DFT results

Crystal & System & Functional & Remark & Result \\
\hline
splitting of surface-bound Si$_{3}$H$_{8}$ into surface-bound SiH$_{3}$SiHSiH$_{3}$ and one hydrogen adatom on the Si termination of C54-TiSi$_{2}$(111) precovered with CH$_{3}$CH(CH$_{3}$)O at an areal density of 4.4 nm⁻² & cell cross-section 1.36 nm^2 & harmonic transition-state theory on optB88-vdW//rev-vdW-DF2 & the same calculation in rev-vdW-DF2 missed its lab check on clean surfaces' barriers; the layer has a lower arrangement that the search missed; the surface itself rearranges; counts from the reactant's rearranged layer; the top may be too high, as its layer is in a higher form than the reactant's; the search may have missed a lower arrangement of the layer & base-10 logarithm of the reaction probability per incident gas molecule at 300 °C, if not blocked by the layer -21.7 \\
NH$_{3}$(ads) → NH$_{2}$(ads) + H(ads) on Ru(0001) at a CH$_{2}$CHCH$_{2}$ precoverage of 2.9 nm⁻² & cell cross-section 1.02 nm^2 & harmonic transition-state theory on r2SCAN+rVV10//rev-vdW-DF2 & the same calculation in rev-vdW-DF2 missed its lab check on clean surfaces' barriers; any barrier to entering the layer is left out & base-10 logarithm of the reaction probability per incident gas molecule at 300 °C, if not blocked by the layer -3.2 \\
reaction SiO* → O* + Si* on Si-terminated Mo3Si(110) precovered with 17.7 Si per nm² & cell cross-section 1.35 nm^2 & harmonic transition-state theory on r2SCAN+rVV10//rev-vdW-DF2 & the same calculation in rev-vdW-DF2 missed its lab check on clean surfaces' barriers; the barrier may be too high, as the path starts above the reactants' lowest state; the search may have missed a lower arrangement of the layer & log10 of the reaction probability per gas-surface collision at 300 °C 0.0 \\
reaction Mo((CH3)3CN)2(N(CH3)2)2* → Mo((CH3)3CN)(N(CH3)2)2* + (CH3)3CN* on Mo(321) precovered with 1.8 (CH3)3CN per nm² & cell cross-section 1.67 nm^2 & harmonic transition-state theory on RPBE//rev-vdW-DF2 & may be too fast, as any rise to the separated fragments isn't counted & base-10 logarithm of the reaction probability per incident gas molecule at 300 °C, if not blocked by the layer -28.0 \\